[HSE06 on r²SCAN geometries] amorphous Ga-Zn oxide (Ga:Zn = 2:1), O atom (of a hydroxyl; neighbours Ga at 1.88 Å (which has 4 O), Ga at 1.93 Å (5 O); H at 0.973 Å; 0.97 Å from the defect) at interstitial H (charge +1; as a hydroxyl; nearest metals Ga at 2.5 Å, Ga at 2.6 Å, Ga at 2.7 Å, Zn at 2.9 Å and Ga at 2.9 Å) (remark: such values missed their lab check; a learned potential made the glass; includes a lasting rearrangement of the glass; the sign means little, as η is near 1): ¹⁷O C_Q = 7.53 MHz, electric field gradient asymmetry parameter = 0.80
[r2SCAN] amorphous Ga2O3 (a-Ga2O3), O vacancy holding one H (charge 0; with one electron trapped on metals) (remark: not checked against measurements; a learned potential made the glass; such forms are almost never the stable ones; some sites may ionize in a larger cell): standard deviation of the full EPR spectrum due to In, Ga and H hyperfine coupling, averaged over 33 sites = 121.0 mT, minimum standard deviation of the full EPR spectrum due to In, Ga and H hyperfine coupling among 33 sites = 40.1 mT, total In, Ga and H hyperfine broadening of the ESR signal (1σ), highest of 33 sites = 195.0 mT, 1σ variation in the total rms hyperfine broadening of the ESR spectrum by In, Ga and H nuclei over 33 sites = 42.4 mT
[LC-ωPBE-D3(BJ)/SMD//B3LYP-D4] the aqueous cleavage of the Si-N bond of Si(NH2)2(OH)-N(SiH3)2 (a cluster model of silicon nitride) by H2F3⁻, 3 further explicit waters, etchant at 1 mol/L, associative path (remark: this method missed its lab check; the change with temperature is unreliable; probably overstates the barrier, as another protonated group would leave first; ωB97M-V's Si-N barriers are far below those from measured etch rates): log10 of the per-bond transition state theory rate in s⁻¹ at 80 °C in 1 M etchant = 1.2
[PBEsol on r²SCAN geometries] titanium monosilicide [#62], Cu at the Si position, Δμi ≤ 0 and vacancy E_f ≥ 0 as the only bounds on the rich limits, no limits from other compounds (remark: not checked against measurements): solution energy of Cu under Ti-rich conditions, relative to bulk Cu = -0.29 eV, solution energy of Cu under Si-rich conditions, relative to bulk Cu = 1.42 eV
[ωB97M-V//r²SCAN+rVV10] Ge(111) terminated with one H per outermost Ge atom, etch step (*Ge)3Ge(OCH3) + HF(g) → (*Ge)2GeF(OCH3) + *GeH (HF breaking the Ge-Ge back bond), simulation cell with a 1.25 nm² cross-section parallel to the surface (remark: r2SCAN+rVV10 missed its lab check on barriers): Ea from the adsorbed state = 2.37 eV, energy of the transition state relative to the isolated reactants = 1.83 eV, backward reaction barrier = 1.50 eV
[r²SCAN + one-dimensional multiphonon theory with HSE06 coupling] zirconium orthosilicate [#141], O vacancy, N↑ − N↓ equivalent to 0 μB at q = 0 and 1 μB at q = -1 (remark: from an extrapolated curve; such values missed their lab check badly, and real capture can be far faster): direct multiphonon-emission cross section for conduction-band electron capture at 300 K, q = 0 = 4e-16 cm²
[r²SCAN+rVV10] bare ZrO2(001) (monoclinic, rearranged, 16.8 HF adsorbed per nm²), simulation cell with a 1.07 nm² cross-section parallel to the surface (remark: a rebuilt layer, which a real surface needn't reach): vacuum potential energy step change from the unmodified surface, relative to the deep-slab potential = -0.13 eV
[HSE06 ΔSCF on r²SCAN geometries] cubic gallium(III) phosphide, defect pair of Te at the P position and H in an interstitial position, charge 0, atom: P with 4 Ga at 2.34 to 2.36 Å, 2.9 Å from the defect (remark: such values missed their lab check, which had only other elements; one k-point can split like atoms by about 0.3 eV): P 2p binding energy shift with respect to the pristine bulk = -0.18 eV
[RPBE//rev-vdW-DF2] cyclo[CCCHCHCH] on the Al/Cu-terminated θ-CuAl2(101) surface (remark: the same calculation in rev-vdW-DF2 missed its lab check): E_f (vs. CH4(g), H2(g)) = 7.57 eV
[PBE0-D3(BJ) on r²SCAN+rVV10 geometries] non-crystalline La2O3, reaction La-O + H2 → La-H + H-O of one molecule with one La-O bond, single typical site: bond length 2.41 Å, La under attack with 7 O neighbors, departing O with 3 La neighbors and angles to the bond of 104° and 122° (remark: a learned potential made the glass; the attacked bond doesn't fully break; the product is barely a minimum): theoretical zone-center band gap of the transition-state supercell = 5.34 eV, theoretical Eg (supercell, Γ, product state) = 5.22 eV
[HSE06-D3(BJ)//r²SCAN+rVV10] NiF2(s) [P42/mnm], etch reaction NiF2(s) + 2 C2H6(g) → Ni(C2H5)2(g) + 2 HF(g) (remark: only r2SCAN+rVV10 has a lab check's verdict): energy of the overall reaction per atom removed = 5.42 eV
[PBEsol ΔSCF on r²SCAN+rVV10 geometries] Ru(0001), with a full layer of H in fcc hollows, N atom (in a molecule with no bond to the surface; bonded to 2 H and C) of intact adsorbed aniline, coverage 0.99 per nm² (remark: its lab check passed, but had no case like this): BE(N 1s) relative to the Fermi edge with single-line experimental calibration = 399.00 eV